DFT results

According to DFT (PBEsol), the V_N[0] defect (next to 3 Si) in ordered Ge₁.₅Si₁.₅N₄ (P6̄, hexagonal) (supercell size: 28 atoms) (remark: doubtful) has a total magnetization of the cell of 0.999 Bohr magnetons.
According to r2SCAN meta-GGA, Cu substituting for Mn in MnCl2 (Ccce) (1 in 8) has a total magnetization of the cell of 4 Bohr magnetons and a largest atomic spin magnetic moment of 4.389 Bohr magnetons.
According to r2SCAN meta-GGA, the V_As[0] defect in CaMg₂As₂ (P3̄m1, trigonal) (supercell size: 30 atoms) (remark: doubtful) has a total magnetization of the cell of 0.333 Bohr magnetons and a largest atomic spin magnetic moment of 0.012 Bohr magnetons.
According to PBEsol+U, the V_Fe[0] defect (site 1 of 2) in MnFe₃F₈ (Cmmm, orthorhombic) (supercell size: 24 atoms) (remark: not the ground state) has a total magnetization of the cell of 32 Bohr magnetons and a largest atomic spin magnetic moment of 4.725 Bohr magnetons.
According to rev-vdW-DF2, the V_Cl[0] defect in ReNCl₄ (I4, tetragonal) (supercell size: 24 atoms) (remark: doubtful: the moment doesn't fit the electron count, so bands are partly filled on this k-mesh) has a total magnetization of the cell of 0.776 Bohr magnetons and a largest atomic spin magnetic moment of 0.264 Bohr magnetons.
According to revPBE+D3(BJ), the V_Mg[0] defect in MgCd₂O₃ (P3̄m1, trigonal) (supercell size: 24 atoms) has a total magnetization of the cell of 2 Bohr magnetons and a largest atomic spin magnetic moment of 0.252 Bohr magnetons.
According to DFT (PBEsol), the C_N defect (site 4 of 6) in InAl₅N₆ (P3m1, trigonal) (with 16.7% carbon) (remark: doubtful) has a total magnetization of the cell of 0.181 Bohr magnetons and a largest atomic spin magnetic moment of 0.082 Bohr magnetons.
According to rVV10, the As_S defect (next to 2 Si) in ordered Sn₀.₅Si₀.₅S₂ (P4̄m2, tetragonal) (substitution level 1/16) (remark: doubtful) has a total magnetization of the cell of 0.333 Bohr magnetons and a largest atomic spin magnetic moment of 0.104 Bohr magnetons.
According to DFT (PBE), the P_O defect (site 2 of 3) in Cs₃AlO₃ (P2₁/c, monoclinic) (substitution level 1/12) has a total magnetization of the cell of 1 Bohr magnetons and a largest atomic spin magnetic moment of 0.260 Bohr magnetons.
According to WC, the V_Ge[0] defect in β-Ge₃N₄ (supercell size: 28 atoms) has a total magnetization of the cell of 4 Bohr magnetons and a largest atomic spin magnetic moment of 0.914 Bohr magnetons.
According to r2SCAN meta-GGA, a neutral Cu interstitial in CaCN2 (R-3m) (52-atom cell) has a total magnetization of the cell of 1 Bohr magnetons and a largest atomic spin magnetic moment of 0.039 Bohr magnetons.
According to DFT (PBE), the V_Sb[0] defect (next to 3 Al and 1 In) in InAl₂Sb₂As (P3m1, trigonal) (supercell size: 24 atoms) (remark: doubtful: the moment doesn't fit the electron count, so bands are partly filled on this k-mesh) has a total magnetization of the cell of 0.778 Bohr magnetons and a largest atomic spin magnetic moment of 0.161 Bohr magnetons.